Simulation summary

Calculations on an In atom (bonded to 3 Cl, and to O of the surface) of intact adsorbed InCl3 on Si(100)-(2×1) slab with one OH at the same end of every dimer in a row and one H at the opposite end (coverage 0.85 per nm²) with PBEsol ΔSCF on r2SCAN+rVV10 geometries (remark: its lab check passed, but had no case like this; the surface is metastable, as it has a lower form; its calibration, in a metal, may not carry over; less sure, as electrons probably drifted into a level that the hole pulls down) yield an In 3d5/2 BE (vs. E<sub>vac</sub> of the adsorbate-free surface, one-point calibration to experiment) of 450.27 eV.
Calculations on an In atom (in CH3In; bonded to C, and to Si and Ge of the surface) of reacted InMe3 (split into CH3In (on Ge and Si), CH3 (on Ge) and CH3 (on Si)) on clean Si<sub>0.5</sub>Ge<sub>0.5</sub>(100)-p(2×2) with buckled dimers (coverage 0.82 per nm²) with r2SCAN ΔSCF on r2SCAN+rVV10 geometries (remark: its lab check passed, but had no case like this; one random arrangement of the alloy; its calibration, in a metal, may not carry over; other products may be lower) yield an In 3d5/2 BE (vs. E<sub>vac</sub> of the adsorbate-free surface, one-point calibration to experiment) of 449.33 eV.
With HSE06 ΔSCF on r2SCAN+rVV10 geometries, we obtain for an In atom (in C2H6In; bonded to 2 C, and to Ge of the surface) of reacted InMe3 (split into C2H6In (on Ge) and CH3 (on Ge)) on Ge(100)-(2×1) with the dangling bond of every dimer atom saturated by one H (coverage 0.78 per nm²) (remark: its lab check passed, but had no case like this; its calibration, in a metal, may not carry over; other products may be lower) an In 3d5/2 BE (vs. E<sub>vac</sub> of the adsorbate-free surface, one-point calibration to experiment) of 449.29 eV.
With PBEsol ΔSCF on r2SCAN+rVV10 geometries, we obtain for an In atom (in C2H6In; bonded to 2 C, and to 2 O of the surface) of the adsorbed product of the step O-H* + InMe3 → O-InMe2* + CH4 on hydroxylated wurtzite-phase ZnO(10-10) carrying 3.0 terminal and 3.0 bridging OH with 3.0 co-adsorbed H<sub>2</sub>O per nm² (coverage 0.75 per nm²) (remark: its lab check passed, but had no case like this; its calibration, in a metal, may not carry over; the product may have lower forms) an In 3d5/2 BE (vs. E<sub>vac</sub> of the adsorbate-free surface, one-point calibration to experiment) of 449.30 eV.